DFT results

Within mTASK, BaTiO3 (Amm2, orthorhombic) (+4.5% shear strain between [010] and [100]) is found to have a calculated direct band gap of 3.775 eV. In experiments on unstrained BaTiO3 (tetragonal, P4mm), the smallest direct gap is 3.05 eV (single crystal, 298 K, from k^2 extrapolation, optical absorption edge). CaScAu2Ge2 (P-3m1, trigonal) was studied in WC, where its calculated band-gap energy equals 0.0 eV. Within vdW-DF2, C30H15IN9 (P1, triclinic) (at 2 GPa) (remark: doubtful: the cell isn't fully relaxed) is found to have a net spin moment of 0.0 μ_B/atom. Within HSE06, TaPd2Al (P6_3/mmc, hexagonal) is found to have a calculated band-gap energy of 0.0 eV.